Calculated properties

compound & space group & system & theory & remark & result \\
\hline
HfO2 (Pca2₁) doped with Ce at 6.25% of the cation sublattice & - & (001) film, +1% biaxial strain, one Hf30Ce2O64 SQS, lowest-barrier unconstrained switching path found, 32 f.u. & DFT-PBEsol & not checked against measurements; its saddle is one of uniform reversal & ferroelectric switching barrier 28.6 meV per formula unit \\
4H-SiC(000-1), with one H on each top C atom, after adsorbing 2.0 HCl per nm² & - & reaction HCl(g) → HCl(surface, split or whole), 0.98 nm² cell & HSE06//r2SCAN+rVV10 & r2SCAN+rVV10 missed its lab check on metals; a rebuilt layer, which a real surface needn't reach; on the hexagonally stacked one of this polytype's two terraces & avg. reaction energy, zero to current coverage -0.20 eV; mean energy of reaction for raising the coverage from 1.0 per nm² to this value -0.13 eV \\
step Ti(N(CH3)2)2Cl2* -> Ti(N(CH3)2)Cl2* + N(CH3)2* on the Si/Ti-terminated Ti5Si3(0001) slab & - & - & harmonic transition-state theory on optB88-vdW//rev-vdW-DF2 & the same calculation in rev-vdW-DF2 missed its lab check on barriers; the program warned about an electronic state; the barrier may be far too high, as the path may not begin at the reactant's lowest pose; it probably has a faster way to split & log₁₀ of the forward rate constant kf (s⁻¹) at 200 °C 6.8; log₁₀ of the forward rate constant kf (s⁻¹) at 300 °C 7.8; log₁₀ of the forward rate constant kf (s⁻¹) at 400 °C 8.6; log10 of the site-normalized backward rate constant in s⁻¹ at unit coverages, 300 °C -0.2; log10 of the reactive sticking probability at 300 °C 0.0 \\
gaseous GaC8H22N3, the monomer of Ga2(NHtBu)2(NMe2)4 & - & from the crystal with space group P21/c, Z = 2 per primitive cell, hypothetical packing taken from the Al analogue & rev-vdW-DF2 & - & dipole moment 0.56 D \\
the reaction SiBr2N(CH3)2* → N(CH3)2* + SiBr2* on Mo/Si-terminated tetragonal MoSi2(110) & - & - & RPBE//rev-vdW-DF2 & not checked against measurements & ΔE of reaction with adsorbates at infinite separation -0.04 eV \\
amorphous Ga-Zn oxide (Ga:Zn = 2:1) & - & O atom (bonded to 2 Ga and 1 Zn; 3.17 Å from the defect) at an O vacancy (charge +2; the missing O was bonded to 3 Ga; nearest metals Ga at 1.7 Å, Ga at 1.9 Å, Ga at 2.5 Å, Ga at 3.3 Å and Zn at 3.3 Å) & DFT (r2SCAN) & not checked against measurements; a learned potential made the glass; includes a lasting rearrangement of the glass; without the cell's charged background, about 0.2 eV higher per unit of positive charge; with the core hole its sign may differ & O 1s BE shift (initial state only) vs. mean O BE of the defect-free film 0.34 eV; initial-state contribution to the O 1s binding energy shift, referenced to the same atom with no defect present 0.32 eV \\
β-Ga2O3 & - & lithium on the gallium site neighboring sulfur on the oxygen site, charge 0, on the Ga site with 4 O at 1.84 to 1.87 Å and the O site with 3 Ga at 1.84 to 1.94 Å, atom: Li with 4 O at 1.81 to 2.34 Å, 1 S at 2.52 Å and 1 Ga at 2.58 Å, part of the defect & PBEsol ΔSCF on r2SCAN geometries & such values missed their lab check, which had only other elements & ΔEB(Li 1s) relative to Li_Ga (q = -2) 0.88 eV \\
amorphous InZnO_x (In/Zn = 1/1) & - & In atom (neighbours O at 2.09, 2.15, 2.18, 2.23 and 2.55 Å; H at 1.82 Å; nearest metal Zn at 2.80 Å; 1.82 Å from the defect) at an O vacancy with one H 3.4 Å away (charge -1; as H on metal; the missing O was bonded to 3 In and 1 Zn; the metals nearest to the vacant site are Zn at 1.6 Å, In at 1.9 Å, In at 1.9 Å, In at 2.8 Å and In at 3.4 Å) & DFT (r2SCAN) & not checked against measurements; a learned potential made the glass; it may ionize in a larger cell; metals trap two of the electrons, and in HSE06 such forms are almost never as stable as charge +1; without the cell's charged background, about 0.2 eV higher per unit of positive charge; with the core hole its sign may differ & In 1s BE shift (initial state only) vs. mean In BE of the defect-free film 0.10 eV; initial-state contribution to the In 1s binding energy shift, referenced to the same atom with no defect present 0.12 eV \\
amorphous 1:3:2 indium-gallium-zinc oxide & - & O atom (bonded to 2 Ga and 1 Zn; 2.79 Å from the defect) at an O vacancy (charge +2; the missing O was bonded to 2 Ga and 1 Zn; nearest metals Ga at 2.0 Å, Zn at 2.2 Å, Ga at 2.2 Å, Ga at 2.9 Å and Ga at 2.9 Å) & LAK on r2SCAN geometries & such values missed their lab check; a learned potential made the glass & electric quadrupole coupling constant C_Q of the O-17 nucleus 5.13 MHz \\
amorphous 3:2:1 indium-gallium-zinc oxide & - & Zn atom (bonded to 6 O; 3.59 Å from the defect) at interstitial H (charge -1; as H on metal; nearest metals In at 1.8 Å, In at 2.2 Å, Zn at 2.8 Å, In at 3.2 Å and Ga at 3.4 Å) & LAK on r2SCAN geometries & such values missed their lab check; a learned potential made the glass; usually not the lowest form at this charge & ⁶⁷Zn NQCC (C_Q) 20.9 MHz \\
diamond cubic Si & - & boron at an interstitial site, charge state -1, free-carrier scattering neglected, defect concentration 1 × 10²⁰ cm⁻³ & r2SCAN + T-matrix and Boltzmann transport & this method missed its lab check on dopants that give free carriers; rough, as its electronic state depends on the k-points & defect contribution to the mean phonon scattering rate at 1 THz 0.33 ns⁻¹; defect contribution to the mean phonon scattering rate at 1.5 THz 2.1 ns⁻¹; defect contribution to the mean phonon scattering rate at 2 THz 9.8 ns⁻¹; defect contribution to the mean phonon scattering rate at 3 THz 140 ns⁻¹; defect contribution to the mean phonon scattering rate at 4 THz 140 ns⁻¹; defect contribution to the mean phonon scattering rate at 6 THz 120 ns⁻¹ \\
reaction CH3OH* → CH3* + OH* on Ru(10-15) precovered with 2.2 tmm per nm² & - & 1.35 nm² cell, tmm: trimethylenemethane & harmonic transition-state theory on r2SCAN+rVV10//rev-vdW-DF2 & the same calculation in rev-vdW-DF2 missed its lab check on clean surfaces' barriers; the layer has a lower arrangement that the search missed; counts from the reactant's rearranged layer; the search may have missed a lower arrangement of the layer & log10 of the reactive sticking coefficient at 300 °C, neglecting site blocking by the layer -8.4 \\
intermetallic CuAl2 & I4/mcm & sulfur atoms randomly occupying aluminum lattice sites, concentration 9% on the aluminum sublattice, 6.2 per 100 sites overall, frozen ions, orientationally averaged & PBEsol + Kubo-Greenwood & many defects may have changed form on relaxing & electrical resistivity in the T → 0 limit 54.9 uOhm cm; specific residual resistivity of the defects ρ0/c 8.9 μΩ cm per % of sites \\
hydroxylated rutile SnO2(110) with 4.7 on-top OH and 4.7 bridging OH per square nanometre & - & reaction O-H* + ZnEt2 → O-ZnEt* + C2H6 (first ligand exchange), 1.29 nm² supercell & r2SCAN+rVV10 & sensitive to the slab's thickness & d(Zn-O) of the new bond, product 1.98 Å \\
amorphous InGaO_x (In/Ga = 2/1) & - & O atom (neighbours Ga at 2.00 Å (which has 4 O), Ga at 2.01 Å (6 O), In at 2.18 Å (5 O), In at 2.22 Å (5 O); 2.34 Å from the defect) at interstitial H (charge -1; as H on metal; nearest metals Ga at 1.8 Å, In at 1.9 Å, Ga at 2.5 Å, Ga at 2.9 Å and Ga at 3.1 Å) & r2SCAN ΔSCF & not checked against measurements; a learned potential made the glass; usually not the lowest form at this charge; without the cell's charged background, about 0.2 eV higher per unit of positive charge & XPS chemical shift ΔEb of the O 1s level relative to its mean in the defect-free film -0.22 eV \\
monoclinic ZrO2 & - & niobium on the zirconium site neighboring silicon on the zirconium site, lowest-energy structure taken separately for each charge & DFT (r2SCAN) & the supercell may bias an open shell's anisotropy; not checked against measurements & strain derivative of the formation energy in charge state 0 under tensile biaxial strain in the (001) plane 161 meV/%; strain derivative of the defect formation energy under uniaxial tension along [100], charge state 0 -46 meV/% \\
α-cristobalite SiO2(101) slab bearing 4.9 single silanols (≡Si-OH) per square nanometer of surface & - & band of the symmetric C-H stretch of CH2 bonded to C and O (3 modes per cell) at the reacting site after the step O-H* + Hf(OEt)4 → O-Hf(OEt)3* + EtOH, 1.6 nm² surface cell & DFT-PBEsol & the product may have lower forms & mean bond length ⟨r⟩ of the stretching bonds 1.109 Å \\
Cl-transfer step from adsorbed AlCl2 to the Rh(100) surface, AlCl2* → AlCl* + Cl* & - & - & r2SCAN+rVV10//rev-vdW-DF2 & this method puts whole depositions too far uphill & ΔE of reaction with adsorbates at infinite separation -0.76 eV \\
cubic In2O3 & - & fluorine on the oxygen site neighboring silicon on the indium site, charge +2, C1 symmetry, local vibrational mode: the highest of 5, mainly a stretch of O-Si & DFT (r2SCAN) & - & mode kinetic energy fraction on O at 1.67 Å from the defect's Si 0.57; kinetic energy distribution (KED) fraction for the Si atom in the defect 0.37; angle of the mode eigenvector to a ⟨111⟩ axis at the defect's silicon atom 12 degrees \\
alpha-Al2O3 & R-3c & Na on Al's site, charge 0, spin 1, about C1 symmetry, nucleus: Na with 6 O at 2.04 to 2.24 Å, part of the defect, 2.1 Å from the atom with the most spin & r2SCAN on HSE06 geometries & - & sodium-23 electric quadrupole coupling constant eQV_zz/h -5.19 MHz; Voronoi spin population of the atom 0.022 electrons \\
gas-phase dissociation Pt(CO)2(thf)⁺ → Pt(CO)(thf) + CO⁺ & - & thf: tetrahydrofuran & ωB97M-V//ωB97X-D3(BJ) & not checked against measurements & energy of dissociation at 0 K 7.73 eV \\
one Cl atom on isolated single-layer h-BN with a tetravacancy of one N and its three neighbours, functionalized with 6 H atoms, one on each rim atom & - & - & RPBE-D3(0) on r2SCAN+rVV10 geometries & barely checked against measurements & Eb (most stable site, vs. free atom, positive when bound) 0.94 eV; energy relative to ½ Cl2, at its deepest site 0.36 eV; relative stability vs an adatom on the pristine sheet at the deepest site (negative = more stable) -0.32 eV \\
PtCoO2 delafossite & - & - & TASK & not checked against measurements & combined area of the spin-up and spin-down Fermi surfaces 13.7 Å⁻²; mean Fermi velocity vF 11.1 ×10⁵ m/s; g(EF), electronic density of states per atom at the Fermi level 0.0784 states/(eV atom) \\
ZnSe:I (F-43m, [I] = 1.4×10²¹ cm⁻³, 6.25% of the Se sublattice) & - & neutral dopants on a regular lattice, r2SCAN cell of the dopant-free crystal, SOC off & DFT (r2SCAN) & not checked against measurements & EV(doped) − EV(undoped) with the host cores aligned -0.082 eV; unfolded spectral weight of the valence band maximum 96 %; projection of the VBM state onto I 3.3 %; dopant-induced CB edge shift (host-core reference) -0.035 eV; fraction of spectral weight preserved at the conduction band edge 96 %; I-projected weight of the conduction-band edge 1.7 % \\
amorphous InGaZnO4 of low density (4.75 g/cm³) & - & O atom (neighbours Ga at 1.85 Å (which has 4 O), In at 2.02 Å (5 O), Zn at 2.07 Å (4 O)), defect-free, quenched sample 7, 1 eV broadening, energy scale calibrated to ZnO's measured peak & r2SCAN with a full core hole & such values missed their lab check; a learned potential made the glass & O K-edge onset energy (σ = 0.25 Mb) 531.22 eV; center of gravity of the O K-edge absorption from 528 to 548 eV 538.28 eV; 1st peak energy in O K-XANES (of 2 peaks) 535.7 eV; O K-edge absorption peak energy (2nd of 2 peaks) 539.4 eV \\
the reaction H2* → 2 H* on Ir(111) precovered with 7.8 Cl per nm² & - & 1.03 nm² cell & rev-vdW-DF2 & not checked against measurements; the search may have missed a lower arrangement of the layer & ΔE of reaction with adsorbates at infinite separation -0.12 eV \\
diamond-cubic Ge & Fd-3m & Bi on Ge's site next to a vacancy of Ge, at the measured lattice, charge 0, spin 1/2, about Cs symmetry, nucleus: Ge with 3 Ge at 2.44 to 2.45 Å and 1 Bi at 2.76 Å, 4.58 Å from the atom with the most spin, mean of 2 alike & r2SCAN on HSE06 geometries & probably depends on the cell's size; sensitive to the k-mesh & Voronoi spin population of the atom 0.035 electrons \\
cubic diamond (C) & - & substitutional boron atom neighboring a substitutional oxygen atom, charge 0, spin 1/2, about Cs symmetry, nucleus: O with 2 C at 1.48 Å and 1 B at 1.58 Å, part of the defect, 2.1 Å from the atom with the most spin & hybrid DFT (HSE06) & - & ¹⁷O HFC principal value Aii (lowest in magnitude) -152 MHz; intermediate-magnitude principal value of the ¹⁷O hyperfine tensor -152 MHz; ¹⁷O principal hyperfine coupling constant (largest in magnitude) -192 MHz; core-polarisation term of the isotropic ¹⁷O HFCC 8.43 MHz \\
wurtzite ZnO & - & sulfur at an interstitial site, lowest-energy structure on the migration pathway & DFT-PBEsol & a rival form or path lies close; not checked against measurements & lowest principal value of the force dipole tensor at defect charge q = +2, Fermi level at the top of the valence band (positive when it dilates the crystal) 22.0 eV; intermediate principal value of the elastic dipole tensor (positive = expansive) for charge state +2, Fermi level at the VBM 25.2 eV; highest elastic dipole principal value for the defect with charge +2, Fermi level at the top of the valence band (expansion positive) 29.5 eV \\
H2F3⁻-induced splitting of the Si–N bond of the water-solvated silicon nitride cluster Si(NH2)F2-NHSiH3 & - & associative alternative to the lowest reaction path identified, at 1 M etchant with 3 more explicit waters & ωB97M-V/SMD//B3LYP-D4 & this method missed its lab check; rough, as a constrained structure stands in for a saddle; ωB97M-V's Si-N barriers are far below those from measured etch rates & maximum Gibbs energy rise from the reactants or any minimum to a later transition state at 25 °C 48.2 kJ/mol \\
intermetallic RhAl & Pm-3m & gold on the aluminum site & DFT (r2SCAN) & not checked against measurements & solution energy of Au relative to bulk Au and bulk Al 2.58 eV \\
bare β-Si3N4(10-10) & - & C atom (bonded to 3 H and N; one of 8 alike) of intact adsorbed Hf(NMe2)4, coverage 0.76 per nm² & r2SCAN ΔSCF on r2SCAN+rVV10 geometries & not checked against measurements; at best metastable, as a reacted form is lower; a bond of the surface opens & C 1s core-level shift (CLS) vs. C bonded to 3 H and N in gas-phase TDMAH, averaged over 8 such atoms 1.68 eV; initial-state C 1s chemical shift relative to C bonded to 3 H and N in gaseous Hf(NMe2)4, averaged over 8 such sites 2.53 eV; final-state effect on the carbon 1s binding-energy shift relative to carbon bonded to 3 H and N in gas-phase Hf(NMe2)4, averaged over 8 such sites -0.85 eV \\